Q: What does rev-vdW-DF2 give for a free-standing 2D crystal of SnAsSe$_3$?
A: The density of states within about 0.2 eV of the Fermi level is 0.534 states/eV per atom.

Task: estimate the rVV10 result for a free-standing 2D crystal of BSe (boron monoselenide) (bilayer, 180° twist, Se above a hollow site).
Answer: electron affinity 3.28 eV

Q: What does DFT-r2SCAN give for Lu$_6$InPbC$_2$ (P4/mmm) (m/n superlattice, m = 2, n = 2)?
A: The volume is 21.6 Å³/atom.

Q: What does SOGGA give for La$_2$AuZnSiGe (P3m1) (m/n superlattice, m = 2, n = 2)?
A: The formation energy is -0.77 eV/atom.

Q: What does MS2 give for Hf2Pd2Ni2ZnGa (P-4m2) (1 + 1 superlattice) (remark: doubtful: it includes the strain energy of another functional's geometry)?
A: The formation energy is -0.55 eV/atom.

Q: What does DFT-HSE06 give for Ca$_2$VO$_3$ (P$\bar{3}$m1) (remark: not the ground state)?
A: The formation energy is -2.80 eV/atom.

Task: estimate the DFT-PBEsol result for RhAuCd$_4$ (P4/mmm).
Answer: volume 21.5 Å³/atom

Task: estimate the DFT-PBEsol result for Mg$_2$LiY (P4/mmm) (m/n superlattice, m = 1, n = 1).
Answer: bulk modulus 33 GPa

Q: What does Stillinger-Weber (force field) give for CdZn$_5$Se$_3$S$_3$ (R3) (m/n superlattice, m = 1, n = 1)?
A: The shear modulus (Hill average) is 37.34 GPa, the Young's modulus (Hill average) is 97.56 GPa, the elastic constant C11 is 137.0 GPa, the elastic constant C12 is 63.34 GPa, the elastic constant C13 is 53.60 GPa and the elastic constant C33 is 140.5 GPa.

Q: What does DFT-PBEsol give for KNaNbCl2Br4 (C2/m) (2 + 2 superlattice)?
A: The volume is 28.3 Å³/atom.

Q: What does EAM (force field) give for AgPtCu2 (P2/c) (2 + 2 superlattice)?
A: The shear modulus (Hill average) is 39.74 GPa, the Young's modulus (Hill average) is 108.1 GPa, the Poisson's ratio (Hill average) is 0.360, the longitudinal speed of sound in a polycrystal is 3.736 km/s, the transverse speed of sound in a polycrystal is 1.745 km/s and the elastic Debye temperature is 244.6 K.

Task: estimate the PBEsol+DMFT result for HfPtCo$_2$Ni$_2$ (P$\bar{4}$m2) (m/n superlattice, m = 2, n = 2).
Answer: largest lasting moment of a d shell in the paramagnet 0.651 μB, largest instantaneous moment of a d shell 1.545 μB and mass enhancement of the quasiparticles 1.866